Relaxed structures from a DFT study of the aqueous cleavage of the Si-O bond of Si(OSiH3)2(CH3)-OSiH3 (a cluster model of a low-k organosilicate) by H3PO4; 3 further explicit waters

They can include metastable forms and fragments. Learned potentials proposed many of the starting structures.

An intermediate (1 C, 21 H, 10 O, 1 P and 4 Si atoms, singlet), relaxed in B3LYP-D4 in a continuum of water:
37
pbc="F F F"
C -0.794 -0.616 -1.883
Si -0.379 -0.549 -0.069
O -1.539 -0.729 1.131
Si -2.036 -2.157 1.831
O 1.146 -0.005 0.46
Si 2.309 -0.953 1.209
O 0.12 -2.215 0.07
Si 0.443 -3.566 -0.784
O -1.401 3.302 1.466
P -0.462 2.711 0.379
O 0.999 2.598 0.964
O -0.457 3.796 -0.723
O -0.904 1.349 -0.085
O 0.979 3.293 -2.732
O 2.435 1.181 -1.907
O -2.502 1.363 2.676
H -1.202 0.315 -2.295
H -1.518 -1.429 -2.058
H 0.119 -0.875 -2.446
H -0.987 -2.756 2.686
H -3.184 -1.776 2.69
H -2.502 -3.133 0.821
H 1.757 -1.657 2.385
H 3.331 0.024 1.658
H 2.938 -1.9 0.265
H 1.001 -4.585 0.14
H -0.788 -4.115 -1.411
H 1.434 -3.305 -1.861
H -1.86 2.569 2.037
H 1.286 1.646 0.908
H 0.132 3.598 -1.566
H 0.425 3.023 -3.481
H 1.512 2.488 -2.487
H 2.485 0.45 -2.543
H 1.983 0.802 -1.129
H -2.155 1.199 3.567
H -2.167 0.616 2.121
